Simulation summary

| formula | symmetry | case | functional | remark | result |
|---|---|---|---|---|---|
| ordered Si₀.₅Ge₀.₅ (100) surface | Pmma | 7.9 Å film with H-terminated surfaces | PET-OMAD-S (machine-learned potential) | - | surface formation energy with respect to the bulk and H₂ molecules 0.219 J/m^2 |
| B₆N₅P | R3 | oxygen replacing nitrogen (site 2 of 3), 1 out of 20 | r²SCAN | - | a 4.618 Å; length of lattice vector c 13.52 Å; ⟨dNN⟩ (dopant site, 4-fold coordination) 1.697 Å; relative variation of the volume per atom 1.180 % |
| Ca₄As₂Se | P6̄m2 | - | SevenNet-0 (machine-learned potential) | - | stiffness matrix element C11 37.99 GPa; stiffness matrix element C12 43.64 GPa; stiffness matrix element C13 22.71 GPa; stiffness matrix element C33 60.22 GPa; stiffness matrix element C44 9.76 GPa; highest Γ-point phonon frequency of the simulation cell 225.2 cm^-1 |
| α-silver(II) fluoride | - | nanosheet, 1L nanosheet | revPBE+D3(BJ) | - | electronic density of states near the Fermi level (within about 0.2 eV) 0.831 states/eV per atom |
| LiIrGa2 | Fm-3m | (110) surface, 8.5 Å film | r²SCAN | - | E_surf 1.1 J/m^2 |
| GeSi3C3Sn | P3m1 | - | GGA-PBEsol | - | electronic density of states near the Fermi level (within about 0.4 eV) 0.180 states/eV per atom |
| InTe | P63/mmc | (10-10) surface, 7.5 Å film | LDA | doubtful: it includes the strain energy of another functional's geometry | E_surf 0.4 J/m^2 |
| ordered W₀.₅Mo₀.₅N | P3m1 | neutral tungsten vacancy, 36-atom supercell, elemental reference states | GGA-PBE | - | E_f 1.7 eV |
| BaAl₄ | I4/mmm | neutral barium vacancy, (001) biaxial strain ε = +1.5%, 25-atom cell, Al-rich limit | GGA-PBEsol | doubtful: it includes the strain energy of another functional's geometry | E_f 2.2 eV |
| GeSb2Se2Te2 | R-3m | - | MACE-MPA-0 (machine-learned potential) | - | stiffness matrix element C44 10.43 GPa; Poisson's ratio from the Hill-averaged bulk and shear moduli 0.381; polycrystalline longitudinal sound velocity 3.083 km s⁻¹; transverse wave speed cT in a polycrystalline solid 1.350 km s⁻¹; Debye temperature ΘD from the average sound velocity 149.9 K |
| In₂SbCl | P6̄m2 | nanosheet, 1L nanosheet | LDA | doubtful | electron affinity (EA) 3.8 eV |
| delafossite silver indium oxide (112̄0) surface | - | 8.2 Å thick film | optB88-vdW | doubtful: it includes the strain energy of another functional's geometry | E_surf 1.1 J/m^2 |
| MoW3Ge4Si4 | I4mm | - | GGA-PBE | - | electronic density of states near the Fermi level (within about 0.4 eV) 0.202 states/eV per atom |
| scandium aluminate (112̄0) surface | R3̄ | 10.0 Å thick film | r²SCAN | - | mean nearest-neighbour distance 1.897 Å; film thickness t from the outermost nuclear positions 9.224 Å; shortest interatomic distance d_min 1.817 Å |
| TiPt₃ | - | (111) surface slab, slab thickness of about 9 Å | vdW-DF-cx | - | work function φ 5.3 eV |
| InGa₂P₃ | I4̄m2 | neutral interstitial hydrogen, 30-atom simulation cell | GGA-PBEsol | - | maximum displacement of a host atom from its unrelaxed position 0.485 Å |
| ordered Sc₀.₆In₀.₄N | R3̄m | - | GGA-PBEsol | - | a 3.216 Å; length of lattice vector c 39.11 Å |
| cristobalite-type germanium dioxide (100) surface | P4₁2₁2 | 7.4 Å thick film | GGA-PBE | - | valence band maximum below the vacuum level 7.6 eV |
| Hf₂ZrS₆ | P3̄1m | nanosheet, 1L nanosheet | GGA-PBE | - | valence band maximum below the vacuum level 6.4 eV |
| ordered PbZr₀.₅Ti₀.₅O₃ | I4mm | - | GGA-PBEsol | - | average volume per atom 13 Å³/atom |
| ordered Mg₀.₆₂₅Hg₀.₃₇₅ | P6₃/mcm | neutral magnesium vacancy (8-fold site), supercell of 32 atoms, under mercury-rich conditions | SevenNet-0 (machine-learned potential) | - | E_f 0.2 eV |
| ScSbSe₂Te | R3m | - | MACE-MPA-0 (machine-learned potential) | doubtful: it includes the strain energy of another functional's geometry | enthalpy of formation -0.8 eV/atom |
| Ta2PdS6 | C2/m | - | rev-vdW-DF2 | - | electronic density of states near the Fermi level (within about 0.4 eV) 0.141 states/eV per atom |
| B2 ruthenium aluminide (110) surface | Pm3̄m | 10.6 Å thick film | revPBE | doubtful: it includes the strain energy of another functional's geometry | E_surf 2.2 J/m^2 |
| CdZn3S3Se | R3m | - | GGA-PBEsol | - | electron effective mass m* 0.14 m₀ |
| Li6Cl5Br | P2/m | neutral Cl vacancy (site 2 of 3), 24-atom cell | LDA | doubtful: the moment doesn't fit the electron count, so bands are partly filled on this k-mesh | theoretical largest spacing between adjacent energy levels near the Fermi level 2.932 eV; theoretical energy gap between occupied and unoccupied states 0.000 eV |
| ordered W₀.₅Mo₀.₅O₃ | Pm | - | vdW-DF | doubtful | hole effective mass mh* harmonically averaged over directions 1.820 m₀ |
| ordered GeSe₀.₇₅Te₀.₂₅ | - | gallium replacing germanium (next to 2 Se and 1 Te) in a sheet, 1 out of 16 | GGA-PBEsol | - | ⟨dNN⟩ (dopant site, 3-fold coordination) 2.892 Å; relative variation of the area per atom -0.638 % |
| diamond-cubic Ge | Fd-3m | (110) surface, 16.1 Å film, hydrogen-capped | BLYP | - | valence band maximum below the vacuum level 4.1 eV |
| TiPtSe₃Te | Pm | - | rev-vdW-DF2 | - | average volume per atom 22 Å³/atom |
| NaLiO | F4̄3m | - | GGA-PBE | doubtful: it includes the strain energy of another functional's geometry | mixing enthalpy with respect to Fm3̄m Na₂O and Fm3̄m Li₂O 140.5 meV per atom |
| ordered PbSe₀.₂Te₀.₈ (100) surface | C2/m | 6.6 Å thick film | GGA-PBE | - | theoretical Eg 0.7 eV |